We ran r²SCAN on Hf2NiRuSb2 (I-42d, tetragonal) (600 K) and found that its κL along a in a single 100 nm grain is 4.0 W/mK, its b-axis lattice thermal conductivity of a single 100 nm grain is 4.0 W/mK and its c-axis lattice thermal conductivity of a single 100 nm grain is 3.7 W/mK. When free carriers (electrons) in Ga2GeTe (I-42d, tetragonal) is calculated with HSE06 with spin–orbit coupling, the Seebeck coefficient at 900 K and a carrier concentration of 1e+18 cm⁻³ is -583 μV K⁻¹, the Seebeck coefficient at 900 K and a carrier concentration of 1e+19 cm⁻³ is -393 μV K⁻¹, the Seebeck coefficient at 900 K and a carrier concentration of 1e+20 cm⁻³ is -223 μV K⁻¹ and the Seebeck coefficient at 900 K and a carrier concentration of 1e+21 cm⁻³ is -103 μV K⁻¹. We ran r²SCAN on β-Zn2V2O7 (C2/m) and found that its Raman shift of the strongest line is 893 cm⁻¹, its area percentage of the strongest Raman peak is 41, its scattering efficiency of the strongest Raman line is 1600 ×10⁻⁹ per cm per sr, its Raman scattering efficiency dS/dΩ summed over all modes is 3900 ×10⁻⁹ per cm per sr and its mean optical dielectric constant is 4.85. We ran r2SCAN with spin–orbit coupling on delafossite CuTaN2 (R-3m) (remark: The undoped crystal's own electrons and holes change the coefficient by 10 μV/K or more up to 10¹⁸ per cm³ at 600 K and up to 10¹⁹ at 900 K, and the second set's often at heavier doping and lower temperature too. Those values hang on the gap, and on giving electrons and holes the same relaxation time. r2SCAN usually makes a gap too narrow. HSE06 gives these bands a gap of 1.45 eV) and found that its undoped Seebeck coefficient at 600 K in the density-of-states scattering model is 478 μV K⁻¹ and its undoped Seebeck coefficient at 900 K in the density-of-states scattering model is 258 μV K⁻¹. When CaZnGe2O6 (C2/c) is calculated with r²SCAN, the rms vibrational amplitude of Ca in the a direction at 298 K is 0.101 Å, the square root of the b-axis mean-square displacement of Ca at 298 K is 0.087 Å, the 298 K rms displacement ⟨u_c²⟩^(1/2) of calcium atoms is 0.075 Å, the rms vibrational amplitude of Zn in the a direction at 298 K is 0.101 Å, the square root of the b-axis mean-square displacement of Zn at 298 K is 0.095 Å and the 298 K rms displacement ⟨u_c²⟩^(1/2) of zinc atoms is 0.083 Å. When Sr5Co2N4 (P4/ncc) is calculated with HSE06, the optical dielectric constant is 5.76, the n is 2.40, the optical anisotropy Δn is 0.011, the reflectivity below the band gap is 0.170 and the electronic part of the polarisability (αel) is 33.9 Å³ per formula unit. We ran r2SCAN with spin–orbit coupling on hole transport in maleevite (BaSi2B2O8) (remark: The holes are so heavy that they may hop rather than move in bands, which the calculation assumes) and found that its Seebeck coefficient at 300 K and a carrier concentration of 1e+18 cm⁻³ is 761 μV K⁻¹, its Seebeck coefficient at 300 K and a carrier concentration of 1e+19 cm⁻³ is 562 μV K⁻¹, its Seebeck coefficient at 300 K and a carrier concentration of 1e+20 cm⁻³ is 364 μV K⁻¹ and its Seebeck coefficient at 300 K and a carrier concentration of 1e+21 cm⁻³ is 162 μV K⁻¹. When ZnO (wurtzite, P63mc) is measured, the electronic permittivity is 3.73 (300 K, square of refractive index). When rock-salt ZnO (Fm-3m) is calculated with r²SCAN, the scattering efficiency of the strongest Raman line is 0 ×10⁻⁹ per cm per sr, the Raman scattering efficiency dS/dΩ summed over all modes is 0 ×10⁻⁹ per cm per sr and the mean optical dielectric constant is 4.76.